Computed values

1. dissociative electron ionisation of an isolated Se(OH)2 molecule into Se(OH)⁺, neutral OH and 2 outgoing electrons: ωB97M-V//ωB97X-D3(BJ) (remark: not checked against measurements) thermochemical threshold at 0 K 11.97 eV
2. gas-phase dissociative ionization e⁻ + Sn(tBu)(NMe2)2 → Sn(tBu)(NMe2)⁺ + NMe2 + 2 e⁻: PBE0-D3(BJ)//ωB97X-D3(BJ) (remark: not checked against measurements) thermochemical threshold at 0 K 7.99 eV
3. gas-phase reaction e + Ge(O)H → GeH + O⁺ + 2e: r²SCAN-D4//ωB97X-D3(BJ) (remark: not checked against measurements) thermochemical threshold at 0 K 18.49 eV
4. gas-phase reaction e + BCl2(OSiH3) → BCl(OSiH3) + Cl⁺ + 2e: B2GP-PLYP-D3(BJ)//ωB97X-D3(BJ) (remark: not checked against measurements) thermochemical threshold at 0 K 17.94 eV
5. gas-phase dissociative ionization e⁻ + InH2(NEtMe) → InH2⁺ + NEtMe + 2 e⁻: ωB97M-V//ωB97X-D3(BJ) (remark: not checked against measurements) thermochemical threshold at 0 K 9.32 eV
6. gas-phase dissociative ionization e⁻ + HfCp(OH) → Hf(OH)⁺ + Cp + 2 e⁻: r²SCAN-D4//ωB97X-D3(BJ) (remark: not checked against measurements) thermochemical threshold at 0 K 10.72 eV
7. the gas-phase dissociative ionization e⁻ + LaCl3(PH3) → LaCl3⁺ + PH3 + 2 e⁻: r²SCAN-D4//ωB97X-D3(BJ) (remark: not checked against measurements) thermochemical threshold at 0 K 10.52 eV
8. the gas-phase dissociative ionization e⁻ + SnMe2F2 → SnMe2F⁺ + F + 2 e⁻: r²SCAN-D4//ωB97X-D3(BJ) (remark: not checked against measurements) thermochemical threshold at 0 K 12.28 eV
9. electron-induced dipolar dissociation of gaseous GaI3 into I⁻ and GaI2⁺: ωB97M-V//ωB97X-D3(BJ) (remark: not checked against measurements) thermochemical threshold at 0 K 7.17 eV
10. the gas-phase ion-pair formation e⁻ + Al(OH)2 → Al(OH)⁺ + OH⁻ + e⁻: CCSD(T)//ωB97X-D3(BJ) (remark: not checked against measurements) thermochemical threshold at 0 K 10.55 eV
11. AsH⁻ + Br dissociation channel of electron attachment to an isolated AsHBr molecule: PBE0-D3(BJ)//ωB97X-D3(BJ) (remark: not checked against measurements) thermochemical threshold at 0 K 1.66 eV
12. LaBr⁻ + O dissociation channel of electron attachment to an isolated LaOBr molecule: r²SCAN-D4//ωB97X-D3(BJ) (remark: not checked against measurements) thermochemical threshold at 0 K 6.74 eV
13. gas-phase dissociative electron attachment e⁻ + Si(tBu)F3 → Si(tBu)F2⁻ + F: r²SCAN-D4//ωB97X-D3(BJ) (remark: not checked against measurements) thermochemical threshold at 0 K 5.31 eV
14. FeH⁻ + H dissociation channel of electron attachment to an isolated FeH2 molecule: CCSD(T)//ωB97X-D3(BJ) (remark: not checked against measurements) thermochemical threshold at 0 K 2.07 eV
15. electron-impact ion-pair formation from gas-phase Si2H5(NiPr2) yielding rearranged NiPr2⁺ and the Si2H5⁻ anion, parent molecule: (diisopropylamino)disilane: CCSD(T)//ωB97X-D3(BJ) (remark: not checked against measurements) thermochemical threshold at 0 K 6.96 eV
16. gas-phase reaction e + GeBr4 → GeBr3 + Br⁺ + 2e: ωB97M-V//ωB97X-D3(BJ) (remark: not checked against measurements) thermochemical threshold at 0 K 14.68 eV
17. the gas-phase ion-pair formation e⁻ + ZnH(OH) → ZnH⁺ + OH⁻ + e⁻: CCSD(T)//ωB97X-D3(BJ) (remark: not checked against measurements) thermochemical threshold at 0 K 10.52 eV
18. the gas-phase dissociative electron attachment e⁻ + Te(CF3)2 → Te(CF3) + CF3⁻: ωB97M-V//ωB97X-D3(BJ) (remark: not checked against measurements) thermochemical threshold at 0 K 0.35 eV
19. dissociative electron ionisation of an isolated C2F5 molecule into CF3⁺, neutral CF2 and 2 outgoing electrons, parent molecule: pentafluoroethyl radical: B2GP-PLYP-D3(BJ)//ωB97X-D3(BJ) (remark: not checked against measurements) thermochemical threshold at 0 K 11.49 eV
20. the gas-phase dissociative ionization e⁻ + SiH3(NHtBu) → SiH3 + NHtBu⁺ (rearranged) + 2 e⁻: CCSD(T)//ωB97X-D3(BJ) (remark: not checked against measurements) thermochemical threshold at 0 K 9.15 eV
21. gas-phase ion-pair formation e⁻ + Zr(iPr)(OMe)3 → Zr(OMe)3⁺ + iPr⁻ + e⁻: B2GP-PLYP-D3(BJ)//ωB97X-D3(BJ) (remark: not checked against measurements) thermochemical threshold at 0 K 8.85 eV
22. gas-phase ion-pair formation e⁻ + GeMe3(OtBu) → GeMe2(OtBu)⁺ + CH3⁻ + e⁻: B2GP-PLYP-D3(BJ)//ωB97X-D3(BJ) (remark: not checked against measurements) thermochemical threshold at 0 K 9.43 eV
23. gas-phase dissociative ionization e⁻ + ZnMe(Me-amd) → ZnMe + Me-amd⁺ (rearranged) + 2 e⁻, Me-amd: N,N'-dimethylacetamidinato: ωB97M-V//ωB97X-D3(BJ) (remark: not checked against measurements) thermochemical threshold at 0 K 11.84 eV
24. fragmentation of an isolated SiF(NH2)2 molecule into SiF(NH2)⁻ and NH2 upon electron attachment: CCSD(T)//ωB97X-D3(BJ) (remark: not checked against measurements) thermochemical threshold at 0 K 2.79 eV